DFT results

compound & case & method & remark & result \\
\hline
Si(100)-(2×1) with one Cl on each dimer atom and adsorbed PCl₃ & molecular adsorbate, areal density 0.85 nm⁻² & r2SCAN+rVV10 & not checked against measurements & adsorption energy (negative if bound) -0.30 eV \\
SO₂ on amorphous SiO₂ with 4.1 OH/nm² & molecular adsorbate, areal density 0.69 nm⁻² & RPBE-D3//r2SCAN+rVV10 & the same calculation in r2SCAN+rVV10 missed its lab check; one small patch, and a learned potential made the glass; the surface is metastable, as it has a lower form; at best metastable, as a reacted form is lower in r2SCAN+rVV10 & adsorption energy (negative if bound) -0.58 eV \\
HNEt2 adsorbed on hydroxylated monoclinic HfO2(-111), with 2.3 terminal OH and 2.3 bridging OH per nm² & molecular adsorbate, areal density 0.76 nm⁻² & rev-vdW-DF2//r2SCAN+rVV10 & not checked against measurements & adsorption energy (negative if bound) -1.31 eV \\
NH2 adsorbed on hydroxylated α-Al2O3(0001), with 15.3 bridging OH per nm² & coverage 0.73 per nm², intact & rev-vdW-DF2//r2SCAN+rVV10 & not checked against measurements & adsorption energy (negative if bound) -0.39 eV \\
MeOH adsorbed on Ru(0001), with a full layer of H in fcc hollows & molecular adsorbate, areal density 0.99 nm⁻² & r2SCAN+rVV10 & not checked against measurements & adsorption energy (negative if bound) -0.31 eV \\
WCl5 adsorbed on TiN(111), with a full layer of O in the places of the next N, and H on one O in three & coverage 1.08 per nm², intact & r2SCAN+rVV10 & not checked against measurements; an idealized termination & adsorption energy (negative if bound) -1.36 eV \\
MoH2Cp2 adsorbed on Mo(110) precovered with 1.7 (Cp) per nm² & in-plane cell area 1.75 nm² & rev-vdW-DF2 & this method missed its lab check on clean surfaces & adsorption energy E_ads (negative = bound) -4.15 eV \\
Ir(EtCp)(cod) adsorbed on Ir(111) precovered with 1.2 (EtCp) per nm² & 1.61 nm² cell, cod: 1,5-cyclooctadiene & RPBE//rev-vdW-DF2 & the same calculation in rev-vdW-DF2 missed its lab check on clean surfaces & adsorption energy E_ads (negative = bound) 0.84 eV \\